Sc₄Ir₃Ga intermetallic (P4/mmm) / DFT-r2SCAN / plasma energy 3.98 eV / RMS Fermi velocity 5.24 ×10⁵ m/s / ρλ 17.1 ×10⁻¹⁶ Ω m² / minimum plasma energy ħω_p 3.46 eV / maximum plasma frequency 4.22 eV / ρλ product along the best axis 15.1 ×10⁻¹⁶ Ω m²
BaAu2Al3 (C2/m) / DFT-r2SCAN / plasma energy 3.79 eV / RMS Fermi velocity 5.61 ×10⁵ m/s / ρλ 20.9 ×10⁻¹⁶ Ω m² / minimum plasma energy ħω_p 2.59 eV / maximum plasma frequency 5.13 eV / ρλ product along the best axis 12.7 ×10⁻¹⁶ Ω m²
TaTe₃ (tantalum telluride) (Cmcm) / r2SCAN+rVV10 / plasma energy 3.19 eV / RMS Fermi velocity 4.90 ×10⁵ m/s / ρλ 25.0 ×10⁻¹⁶ Ω m² / minimum plasma energy ħω_p 1.42 eV / maximum plasma frequency 4.49 eV / ρλ product along the best axis 12.9 ×10⁻¹⁶ Ω m²
DyOs2Si2 (I4/mmm) / DFT-r2SCAN / plasma energy 4.86 eV / RMS Fermi velocity 5.47 ×10⁵ m/s / ρλ 11.9 ×10⁻¹⁶ Ω m² / minimum plasma energy ħω_p 4.41 eV / maximum plasma frequency 5.66 eV / ρλ product along the best axis 9.09 ×10⁻¹⁶ Ω m²
Sc₂Co₃Ga₉ intermetallic (C2/c) / DFT-r2SCAN / plasma energy 3.06 eV / RMS Fermi velocity 3.58 ×10⁵ m/s / ρλ 20.5 ×10⁻¹⁶ Ω m² / minimum plasma energy ħω_p 2.37 eV / maximum plasma frequency 3.38 eV / ρλ product along the best axis 17.4 ×10⁻¹⁶ Ω m²
Ba₃La₃Cu₆O₁₄ (barium lanthanum copper oxide) (Fmm2) / DFT-r2SCAN / plasma energy 1.70 eV / RMS Fermi velocity 5.05 ×10⁵ m/s / ρλ 86.6 ×10⁻¹⁶ Ω m² / minimum plasma energy ħω_p 0.14 eV / maximum plasma frequency 2.92 eV / ρλ product along the best axis 29.2 ×10⁻¹⁶ Ω m²
Ba3Zn4Sn4 (Immm) / DFT-r2SCAN / plasma energy 2.42 eV / RMS Fermi velocity 4.92 ×10⁵ m/s / ρλ 45.6 ×10⁻¹⁶ Ω m² / minimum plasma energy ħω_p 1.09 eV / maximum plasma frequency 2.93 eV / ρλ product along the best axis 31.8 ×10⁻¹⁶ Ω m²
CaRhP (I41md) / DFT-r2SCAN / plasma energy 3.38 eV / RMS Fermi velocity 4.02 ×10⁵ m/s / ρλ 21.2 ×10⁻¹⁶ Ω m² / minimum plasma energy ħω_p 3.31 eV / maximum plasma frequency 3.41 eV / ρλ product along the best axis 18.1 ×10⁻¹⁶ Ω m²